Calculated properties

| Formula | Symmetry | Functional | Result |
|---|---|---|---|
| Mg₅Rh₂ | #72 | DFT (r2SCAN) | plasma frequency 4.90 eV; rms Fermi velocity 6.68 ×10⁵ m/s; resistivity times mean free path 14.6 ×10⁻¹⁶ Ω m²; lowest plasma frequency 4.58 eV; highest plasma frequency 5.25 eV; resistivity times mean free path along best axis 13.3 ×10⁻¹⁶ Ω m² |
| C₁₂H₇LaN₂O₇ | #9 | r2SCAN+rVV10 | gap slope with pressure -74.6 meV/GPa; calculated gap slope with log volume 2.12 eV; calculated least direct gap slope with log volume 2.09 eV; hydrostatic bulk modulus 28.4 GPa |
| C₁₆H₁₁AgF₂N₃O₂P | #2 | r2SCAN + SOC | valence spin splitting 0.00 meV; valence spin splitting coefficient α 0.00 eV Å; conduction spin splitting 0.00 meV; conduction spin splitting coefficient α 0.00 eV Å |
| Ca₂Ni₃GaSi₄ | #115 | DFT (r2SCAN) | interband ε2 (0.5 eV) 69; interband ε2 (0.75 eV) 34; interband ε2 (1 eV) 24; interband ε2 (1.25 eV) 21; interband ε2 (1.5 eV) 14; interband ε2 (2 eV) 10 |
| BaCuP | #63 | r2SCAN+rVV10 | absorption of a small sphere in water (400 to 700 nm) 12 μm²/μm³; absorption of a small sphere in water (700 to 1350 nm) 3.5 μm²/μm³ |
| Ba₆Sn₂NF | #225 | r2SCAN+rVV10 | sunlight absorbed by an opaque piece 62 %; daylight through a 10 nm film 37 %; mean interband ε2 from 800 to 2500 nm 11 |
| URuSb | P-62m | DFT (r2SCAN) | nearest neighbours (Ru–Sb) 2.77 Å; nearest neighbours (U–Ru) 3.00 Å |
| Cu₂RhGa | #216 | DFT (r2SCAN) | states at the Fermi level per eV per atom of its element (Cu 3d) 0.14; states at the Fermi level per eV per atom of its element (Rh 4d) 0.76; states at the Fermi level per eV per atom of its element (Ga 4s) 0.051; states at the Fermi level per eV per atom of its element (Ga 4p) 0.42 |